Within harmonic transition-state theory on RPBE//rev-vdW-DF2, SiBr3I(ads) → SiBr2I(ads) + Br(ads) on Si-terminated tetragonal MoSi2(112) (remark: an adsorbate has partly split; the reactant is unbound in this method, so this means little) is found to have a log10(k1/s⁻¹), forward step, T = 200 °C of 12.5, a log10(k1/s⁻¹), forward step, T = 300 °C of 12.4 and a log10(k1/s⁻¹), forward step, T = 400 °C of 12.4.